DFT results

rh-In₂O₃(0001), 9.7 Å slab by MACE-MPA-0 (machine-learned potential) => surface energy γ 1.13 J/m2
HFeSe2 (Pnnm), Mg substituting for Fe, under +0.8% of biaxial strain in the (001) plane (on the ordered crystal's own axes), 25% Mg by DFT (PBE) => total spin magnetic moment of the cell 3.645 μ_B, largest single-site spin moment (m_max) 1.153 μ_B
ScBiO₂Se (Cmcm, orthorhombic) by MACE-MPA-0 (machine-learned potential) => cell volume per atom 17.4 Å³/atom
ordered W₀.₅Mo₀.₅S₂ (Pm, monoclinic), free-standing 2D crystal, 2 layers thick by DFT-LDA (remark: doubtful) => VBM depth below vacuum 5.37 eV
ordered TaAs₁.₅P₀.₅(010) (Cm, monoclinic), 5.0 Å slab by MACE-MPA-0+D3(BJ) (machine-learned potential) => surface energy γ 2.10 J/m2
ThNiIn (P31m, trigonal), In-site Mg (Mg_In), substitution level 1/9 by DFT (PBEsol) => energy of substitution 0.74 eV
ordered Zn₀.₅Cd₀.₅O (P-4m2, tetragonal) by MACE-MPA-0 (machine-learned potential) => bulk modulus K 109 GPa
Nb₈N₅ (Cmmm, orthorhombic), Nb-site W (W_Nb) (4-fold site), substitution level 1/16 by PET-OMAD-S (machine-learned potential) => energy of substitution 1.46 eV
FeCo (Pm-3m) by DFT (PBEsol) => largest single-site spin moment (m_max) 2.692 μ_B, mixing energy relative to Fe and Co in the Im-3m structure -83.54 meV per atom [experiment: ordered moment = 2.8 μB (for Fe, ordered alloy, approximate, neutron diffraction and magnetization)]
BaClBr(100) (P4/nmm, tetragonal), 9.9 Å slab by DFT (PBEsol) => EA 2.46 eV
Sc₂Co(101) (I4/mcm, tetragonal), 10.5 Å slab by r2SCAN meta-GGA => N(E) within ~0.2 eV of EF 1.099 states/eV per atom
trigonal FeGa₂S₄ by rev-vdW-DF2 => formation enthalpy -0.63 eV/atom
ordered GeSb₂Se₀.₅Te₃.₅ (Cm, monoclinic) by PET-MAD-S 1.6 (machine-learned potential) (remark: doubtful: it includes the strain energy of another functional's geometry) => formation enthalpy -0.11 eV/atom
L10 CoNi(110), 10.3 Å slab by DFT-LDA => N(E) within ~0.2 eV of EF 1.298 states/eV per atom, largest single-site spin moment (m_max) 1.837 μ_B
NaAu₂ (I4₁/amd, tetragonal), neutral Au antisite on the Na site (Au_Na), -0.5% biaxial strain in the (001) plane, 24-atom supercell by r2SCAN meta-GGA => N(E) within ~0.4 eV of EF 0.249 states/eV per atom
ordered Zr₀.₅Ti₀.₅Si₂ (Amm2, orthorhombic), Si-site Al (Al_Si) (site 4 of 4), substitution level 1/20 by DFT (PBEsol) (remark: doubtful: the average over energy may be far from the value at the Fermi level itself, and can even change the other way) => N(E) within ~0.4 eV of EF 0.264 states/eV per atom